compound & space group & case & method & remark & result \\
\hline
Zr3AgZn2 & P4/mmm & neutral Zr vacancy (8-fold site), 24-atom cell, from the pure elements & SevenNet-0 (machine-learned potential) & doubtful: it relaxed to a cell whose proportions differ from the given one's by over 8% & formation energy E$_f$ 1.51 eV \\
MnCoSn$_4$ & I422 & (1 0 0) slab, 12.9 Å slab & WC & - & work function Φ 4.10 eV \\
Ga3AlN2P2 & Amm2 & neutral Al-on-Ga antisite (site 2 of 2), 32-atom cell & r²SCAN & - & calculated energy of the lowest unoccupied state relative to the highest occupied state 0.000 eV \\
ordered InSe$_{0.5}$S$_{0.5}$ & P6$_3$mc & freestanding sheet, 2 ML & HISS & - & conduction-band effective mass 0.21 mₑ \\